First-principles data

[r²SCAN+SOC] Ti₃GaC₂ MAX phase, conduction-band electrons (remark: The undoped crystal's own electrons and holes change the coefficient by 10 μV/K or more up to 10²¹ per cm³ at 300 K, up to 10²¹ at 600 K and up to 10²¹ at 900 K, and the second set's often at heavier doping and lower temperature too. Those values, of which some even have their sign reversed, hang on the overlap, and on giving electrons and holes the same relaxation time. r2SCAN can close a real gap. HSE06 gives these bands no gap): Seebeck coefficient at 900 K and a carrier concentration of 1e+18 cm⁻³ = 26 μV/K, Seebeck coefficient at 900 K and a carrier concentration of 1e+19 cm⁻³ = 26 μV/K, Seebeck coefficient at 900 K and a carrier concentration of 1e+20 cm⁻³ = 26 μV/K, Seebeck coefficient at 900 K and a carrier concentration of 1e+21 cm⁻³ = 26 μV/K
[HSE06+SOC] AuInSnS₃ in Cmcm, No. 63, conduction-band electrons: Seebeck coefficient at 900 K and a carrier concentration of 1e+18 cm⁻³ = -676 μV/K, Seebeck coefficient at 900 K and a carrier concentration of 1e+19 cm⁻³ = -482 μV/K, Seebeck coefficient at 900 K and a carrier concentration of 1e+20 cm⁻³ = -287 μV/K, Seebeck coefficient at 900 K and a carrier concentration of 1e+21 cm⁻³ = -117 μV/K
[HSE06+SOC] Y₄N₂Te₂Se in C2/m, No. 12, p-type transport: Seebeck coefficient at 900 K and a carrier concentration of 1e+18 cm⁻³ = 592 μV/K, Seebeck coefficient at 900 K and a carrier concentration of 1e+19 cm⁻³ = 431 μV/K, Seebeck coefficient at 900 K and a carrier concentration of 1e+20 cm⁻³ = 238 μV/K, Seebeck coefficient at 900 K and a carrier concentration of 1e+21 cm⁻³ = 76 μV/K
[HSE06+SOC] Cu₂MgSiTe₄ in I4̄2m, No. 121, p-type transport: Seebeck coefficient at 900 K and a carrier concentration of 1e+18 cm⁻³ = 614 μV/K, Seebeck coefficient at 900 K and a carrier concentration of 1e+19 cm⁻³ = 417 μV/K, Seebeck coefficient at 900 K and a carrier concentration of 1e+20 cm⁻³ = 230 μV/K, Seebeck coefficient at 900 K and a carrier concentration of 1e+21 cm⁻³ = 97 μV/K
[HSE06+SOC] CaO₂ in C2/c, No. 15, conduction-band electrons: Seebeck coefficient at 900 K and a carrier concentration of 1e+18 cm⁻³ = -846 μV/K, Seebeck coefficient at 900 K and a carrier concentration of 1e+19 cm⁻³ = -647 μV/K, Seebeck coefficient at 900 K and a carrier concentration of 1e+20 cm⁻³ = -449 μV/K, Seebeck coefficient at 900 K and a carrier concentration of 1e+21 cm⁻³ = -249 μV/K
[r²SCAN+SOC] K3VO3S in P21/m, electrons (remark: The electrons are so heavy that they may hop rather than move in bands, which the calculation assumes): Seebeck coefficient at 900 K and a carrier concentration of 1e+18 cm⁻³ = -833 μV/K, Seebeck coefficient at 900 K and a carrier concentration of 1e+19 cm⁻³ = -635 μV/K, Seebeck coefficient at 900 K and a carrier concentration of 1e+20 cm⁻³ = -436 μV/K, Seebeck coefficient at 900 K and a carrier concentration of 1e+21 cm⁻³ = -237 μV/K
[HSE06+SOC] BaSrBiSbO₆ in R3, No. 146, p-type transport: Seebeck coefficient at 900 K and a carrier concentration of 1e+18 cm⁻³ = 744 μV/K, Seebeck coefficient at 900 K and a carrier concentration of 1e+19 cm⁻³ = 546 μV/K, Seebeck coefficient at 900 K and a carrier concentration of 1e+20 cm⁻³ = 348 μV/K, Seebeck coefficient at 900 K and a carrier concentration of 1e+21 cm⁻³ = 150 μV/K
[r²SCAN+SOC] Ca₂AlNbO₆ in P2₁/c, No. 14, p-type transport: Seebeck coefficient at 900 K and a carrier concentration of 1e+18 cm⁻³ = 897 μV/K, Seebeck coefficient at 900 K and a carrier concentration of 1e+19 cm⁻³ = 699 μV/K, Seebeck coefficient at 900 K and a carrier concentration of 1e+20 cm⁻³ = 501 μV/K, Seebeck coefficient at 900 K and a carrier concentration of 1e+21 cm⁻³ = 303 μV/K
[r²SCAN+SOC] ZnHfF6 in Fm-3m, electrons: Seebeck coefficient at 900 K and a carrier concentration of 1e+18 cm⁻³ = -570 μV/K, Seebeck coefficient at 900 K and a carrier concentration of 1e+19 cm⁻³ = -373 μV/K, Seebeck coefficient at 900 K and a carrier concentration of 1e+20 cm⁻³ = -187 μV/K, Seebeck coefficient at 900 K and a carrier concentration of 1e+21 cm⁻³ = -52 μV/K
[r²SCAN+SOC] tetragonal SrZrO₃ in I4/mcm, No. 140, p-type transport: Seebeck coefficient at 900 K and a carrier concentration of 1e+18 cm⁻³ = 898 μV/K, Seebeck coefficient at 900 K and a carrier concentration of 1e+19 cm⁻³ = 699 μV/K, Seebeck coefficient at 900 K and a carrier concentration of 1e+20 cm⁻³ = 501 μV/K, Seebeck coefficient at 900 K and a carrier concentration of 1e+21 cm⁻³ = 305 μV/K
[HSE06+SOC] Mg₄B₆O₁₂S in I4̄3m, No. 217, conduction-band electrons: Seebeck coefficient at 900 K and a carrier concentration of 1e+18 cm⁻³ = -550 μV/K, Seebeck coefficient at 900 K and a carrier concentration of 1e+19 cm⁻³ = -353 μV/K, Seebeck coefficient at 900 K and a carrier concentration of 1e+20 cm⁻³ = -169 μV/K
[HSE06+SOC] La₃ONSe₂ in C2/m, No. 12, conduction-band electrons: Seebeck coefficient at 900 K and a carrier concentration of 1e+18 cm⁻³ = -678 μV/K, Seebeck coefficient at 900 K and a carrier concentration of 1e+19 cm⁻³ = -480 μV/K, Seebeck coefficient at 900 K and a carrier concentration of 1e+20 cm⁻³ = -288 μV/K, Seebeck coefficient at 900 K and a carrier concentration of 1e+21 cm⁻³ = -127 μV/K